GGA-PBEsol run on LuInSi2O7 (C2) finished: hole mass (harmonic mean over directions) = 2.748 m_e
GGA-PBE run on InGaN₂ (#156), -1% uniaxial strain along [0001] finished: volume = 13.8 Å³/atom
GGA-PBEsol run on Sn₃Si₄C₅Ge₂ (#8), -2.4% biaxial strain in the (001) plane finished: density of states within about 0.4 eV of the Fermi level = 0.165 states/eV per atom, energy relative to the unstrained cell = 13.26 meV/atom, mean in-plane stress, positive in tension = -5.950 GPa
HSE06@PBE run on calcite-type AlBO3 (R-3c) finished: calculated band gap = 7.98 eV